Computed values

r2SCAN+rVV10 run on GeSbSeS glass (atomic ratio Ge:Sb:Se:S = 39:12:27:22) (remark: a learned potential made the glass) finished: density ρ = 4.50 g cm⁻³
r2SCAN+rVV10 run on amorphous Ta74Sr21Hf5 oxide (remark: a learned potential made the glass) finished: density ρ = 7.284 g cm⁻³, Young's modulus of elasticity = 86.876 GPa, ⟨CN_cation⟩ = 6.133, mean bond length = 2.146 angstrom, formation energy = -3.167 eV/atom
r²SCAN run on amorphous Fe41Co36B23 (remark: a learned potential made the glass) finished: density ρ = 7.732 g cm⁻³, average atomic coordination = 12.195, mean bond length = 2.428 angstrom, formation energy = -0.004 eV/atom
r2SCAN+rVV10 run on Zr–Hf–O glass (19 at.% Zr, 14.3 at.% Hf and 66.7 at.% O) (remark: a learned potential made the glass) finished: density ρ = 7.27 g cm⁻³
r2SCAN+rVV10 run on amorphous Si61La39 oxide (remark: a learned potential made the glass) finished: density ρ = 4.182 g cm⁻³, Young's modulus of elasticity = 78.403 GPa, ⟨CN_cation⟩ = 5.319, mean bond length = 2.110 angstrom, formation energy = -3.314 eV/atom
r2SCAN+rVV10 run on amorphous Ge34Sb34Te32 (remark: a learned potential made the glass) finished: density ρ = 5.769 g cm⁻³, Young's modulus of elasticity = 33.943 GPa, average atomic coordination = 3.120, mean bond length = 2.732 angstrom, formation energy = 0.092 eV/atom
r2SCAN+rVV10 run on Si–P–Mg–O glass (21.3 at.% Si, 8.8 at.% P, 2.6 at.% Mg and 67.3 at.% O) (remark: a learned potential made the glass) finished: density ρ = 2.330 g cm⁻³, Young's modulus of elasticity = 61.984 GPa, ⟨CN_cation⟩ = 4.052, mean bond length = 1.631 angstrom, formation energy = -2.761 eV/atom
r²SCAN run on amorphous Fe69Zr19Sc12 (remark: a learned potential made the glass) finished: density ρ = 6.670 g cm⁻³, average atomic coordination = 12.365, mean bond length = 2.783 angstrom, formation energy = 0.056 eV/atom
r2SCAN+rVV10 run on Si–Mg–O glass (22.8 at.% Si, 15.8 at.% Mg and 61.4 at.% O) (remark: a learned potential made the glass) finished: density ρ = 2.655 g cm⁻³, Young's modulus of elasticity = 88.776 GPa, ⟨CN_cation⟩ = 4.312, mean bond length = 1.805 angstrom, formation energy = -2.979 eV/atom
r²SCAN run on amorphous Fe58Si18B13W11 (remark: a learned potential made the glass) finished: density ρ = 8.525 g cm⁻³, average atomic coordination = 11.848, mean bond length = 2.528 angstrom, formation energy = 0.020 eV/atom
r2SCAN+rVV10 run on AsSbSe glass (atomic ratio As:Sb:Se = 26:40:34) (remark: a learned potential made the glass) finished: density ρ = 5.45 g cm⁻³
r2SCAN+rVV10 run on amorphous Ge48Se27Te25 (remark: a learned potential made the glass) finished: density ρ = 5.164 g cm⁻³, Young's modulus of elasticity = 28.595 GPa, average atomic coordination = 2.953, mean bond length = 2.606 angstrom, formation energy = -0.034 eV/atom
r2SCAN+rVV10 run on Nb–Ti–Ge–O glass (17.9 at.% Nb, 9.7 at.% Ti, 2.7 at.% Ge and 69.7 at.% O) (remark: a learned potential made the glass) finished: density ρ = 4.238 g cm⁻³, Young's modulus of elasticity = 84.253 GPa, ⟨CN_cation⟩ = 5.451, mean bond length = 1.931 angstrom, formation energy = -2.873 eV/atom
a learned potential run on Si–Y–O–N glass (25.6 at.% Si, 11.5 at.% Y, 51.5 at.% O and 11.3 at.% N) finished: density ρ = 3.364 g cm⁻³, atomic number density ρ0 = 74.317 atoms/nm³, ⟨CN_cation⟩ = 4.744
r2SCAN+rVV10 run on Bi–Pb–O glass (29.1 at.% Bi, 13.7 at.% Pb and 57.3 at.% O) (remark: a learned potential made the glass; the cells have voids) finished: density ρ = 8.05 g cm⁻³
r2SCAN+rVV10 run on amorphous Ge13Sb5Se82 (remark: a learned potential made the glass) finished: density ρ = 4.356 g cm⁻³, Young's modulus of elasticity = 12.903 GPa, average atomic coordination = 2.314, mean bond length = 2.407 angstrom, formation energy = -0.057 eV/atom
r2SCAN+rVV10 run on Si–Y–Zr–O–N glass (20.1 at.% Si, 9.1 at.% Y, 8.7 at.% Zr, 43.4 at.% O and 18.6 at.% N) (remark: a learned potential made the glass) finished: density ρ = 4.047 g cm⁻³, Young's modulus of elasticity = 119.281 GPa, ⟨CN_cation⟩ = 5.083, mean bond length = 2.021 angstrom, formation energy = -2.716 eV/atom
r2SCAN+rVV10 run on SbTe glass (atomic ratio Sb:Te = 35:65) (remark: a learned potential made the glass) finished: density ρ = 5.90 g cm⁻³
r2SCAN+rVV10 run on amorphous In51Sn49 oxide (remark: a learned potential made the glass) finished: density ρ = 6.808 g cm⁻³, Young's modulus of elasticity = 120.962 GPa, ⟨CN_cation⟩ = 5.755, mean bond length = 2.112 angstrom, formation energy = -1.771 eV/atom
r2SCAN+rVV10 run on Si–Li–O glass (31.6 at.% Si, 3.5 at.% Li and 64.9 at.% O) (remark: a learned potential made the glass) finished: density ρ = 2.28 g cm⁻³
r2SCAN+rVV10 run on amorphous Hf62Zr38 oxynitride with 47% N (remark: a learned potential made the glass) finished: density ρ = 8.34 g cm⁻³
a learned potential run on Si–La–O glass (29.1 at.% Si, 5.1 at.% La and 65.8 at.% O) finished: density ρ = 2.801 g cm⁻³, atomic number density ρ0 = 65.380 atoms/nm³, ⟨CN_cation⟩ = 4.356
r2SCAN+rVV10 run on amorphous In70Ge30 oxide (remark: a learned potential made the glass) finished: density ρ = 6.25 g cm⁻³
r2SCAN+rVV10 run on amorphous Sn69In19Ga12 oxide (remark: a learned potential made the glass) finished: density ρ = 6.533 g cm⁻³, Young's modulus of elasticity = 126.652 GPa, ⟨CN_cation⟩ = 5.706, mean bond length = 2.065 angstrom, formation energy = -1.780 eV/atom